Simulation summary

[LAK] Li3VTe4 (space group P-43m): volume = 35.9 Å³ per atom
[MACE-MPA-0 (machine-learned potential)] La2AlGa (space group Pm): highest zone-centre vibration of the computed cell = 208.2 cm⁻¹, energy of mixing from LaGa and LaAl in the Cmcm structure = -5.323 meV/atom
[hybrid DFT (HSE06)] In₃Sn (space group I4/mmm, #139) (remark: doubtful: it relaxed to a cell whose proportions differ from the given one's by over 8%): volume = 27.0 Å³ per atom
[DFT (r2SCAN)] ordered HgS₀.₈Te₀.₂ (space group R3m, #160) (remark: without LO-TO splitting): highest zone-center phonon frequency = 275 cm⁻¹